[PET-MAD-S 1.6 (machine-learned potential)] Pt2CuAgBi4 (space group P2/m): volume = 23 Å³/atom
[PBEsol] Cs4Li4SeS3 (space group Cm) (remark: doubtful: it relaxed to a cell whose proportions differ from the given one's by over 8%): volume = 35 Å³/atom
[PBEsol] Sc2Rh4Zn2B (space group I4/mmm): volume = 14 Å³/atom
[PBEsol] SrPd2SnP (space group Fmm2): volume = 20 Å³/atom